Calculated properties

With r²SCAN+rVV10, we obtain for the etch step (*N)2SiF2 + HCl(g) + NH3(g) → (*N)SiClF2 + *NH + NH3(g) (HCl breaking the Si-N back bond, with NH3 as the proton's relay; once the site has reacted with 1 HF; the site also has a dative bond to *NH2) on NH₂/NH-terminated β-Si₃N₄(0001) (6.0 NH₂/nm², 6.0 NH/nm²) (1.50 nm² cell) a computed E_g of the thin slab before reaction, surface states included of 3.86 eV.
With r²SCAN+rVV10, we obtain for the etch step (*Ge)(*GeH)2GeH → the surface without it + GeH2(g) (GeH2 leaving, with its neighbour's H) on H-terminated Ge(110) (one H per surface Ge atom) (1.36 nm² cell) (remark: for the first to leave a perfect terrace; its k-points omit Γ, so the gap may be too wide) a computed band gap E_g of the thin slab after reaction (surface states included, any gas-phase product removed) of 0.67 eV.
With HSE06-D3(BJ)//r²SCAN+rVV10, we obtain for the etch step (*O)2SiF2 + SF4(g) → (*O)SiF3 + *OSF3 (SF4 breaking the Si-O back bond; once the site has reacted with 1 HF) on amorphous SiO₂ with a surface OH concentration of 4.1 × 10¹⁴ cm⁻² (at the Si that starts bonded to F at 1.57, F at 1.58, O at 1.59 and O at 1.61 Å, whose 1.61 Å bond breaks, 1.45 nm² cell) (remark: one patch of a glass that a learned potential made; one site of one small amorphous model; the surface is metastable, as it has a lower form) a computed E_g of the thin slab before reaction, surface states included of 7.41 eV, an E_HOMO − E_vac of the slab before reaction of -8.98 eV, a position of the slab's lowest empty level prior to reaction, with the vacuum level set to zero of -1.57 eV and a computed thin-slab band gap including surface states with the products adsorbed of 6.70 eV.
Calculations on the reaction O-H* + O-Ti(OiPr)3* → (O)2Ti(OiPr)2* + iPrOH (later ligand exchange; following O-H* + Ti(OiPr)4 → O-Ti(OiPr)3* + iPrOH; the grafted Ti is bonded to two O and one OH of the surface) on hydroxylated m-HfO₂(001) slab carrying 7.6 bridging OH groups per square nanometre (1.06 nm² cell) with r²SCAN+rVV10 yield a computed thin-slab E_g including surface states prior to reaction of 4.04 eV and a computed thin-slab E_g including surface states after reaction and desorption of any gaseous byproduct of 3.67 eV.
Calculations on the reaction Si-H* + TaF5 → Si-TaF4* + HF (ligand exchange on a hydrogen-ended surface) on H/Si(100)-(2×1) with one H at each end of every dimer (1.18 nm² cell) with HSE06-D3(BJ)//r²SCAN+rVV10 (remark: its k-points omit Γ, so the gap may be too wide) yield a computed thin-slab E_g including surface states prior to reaction of 2.12 eV, an E_HOMO − E_vac of the slab before the reaction step of -5.50 eV, a slab ε_LUMO referenced to the vacuum level (before reaction) of -3.38 eV, a computed band gap E_g of the thin slab with surface states at the transition-state geometry of 2.09 eV, a computed thin-slab E_g including surface states after reaction and desorption of any gaseous byproduct of 2.11 eV and a highest occupied level of the slab relative to the vacuum level after the reaction and removal of any gaseous product of -5.69 eV.
Calculations on the etch step *AlF2 + *N + HF(g) + H2O(g) → *AlF2-F + *N-H + H2O(g) (HF splitting its H-F bond over AlF2 and N, with H2O as the proton's relay) on AlN(0001), with three F for every four top Al atoms (1.00 nm² cell) with HSE06-D3(BJ)//r²SCAN+rVV10 (remark: one edge is a state of the slab's back; the polar slab has an unscreened field) yield a computed E_g of the thin slab before reaction, surface states included of 3.95 eV, an E_HOMO − E_vac of the slab before reaction of -9.03 eV and a position of the slab's lowest empty level prior to reaction, with the vacuum level set to zero of -5.08 eV.
Calculations on the etch step (*GeH)(*Si)2SiH + H(g) → (*Si)2SiH2 + *GeH• (H• breaking the Si-Ge dimer bond, from the Si side) on hydrogen-passivated Si₀.₅Ge₀.₅(100)-2×1 surface with a single H bonded to every dimer atom (at a site with one Si that starts bonded to H at 1.49, Si at 2.35, Si at 2.36 and Ge at 2.46 Å, whose 2.46 Å bond breaks, 1.22 nm² cell) with HSE06-D3(BJ)//r²SCAN+rVV10 (remark: its k-points omit Γ, so the gap may be too wide; one random arrangement of the alloy) yield a computed E_g of the thin slab before reaction, surface states included of 2.07 eV, an E_HOMO − E_vac of the slab before reaction of -5.26 eV, a position of the slab's lowest empty level prior to reaction, with the vacuum level set to zero of -3.19 eV and a computed thin-slab band gap including surface states with the products adsorbed of 1.48 eV.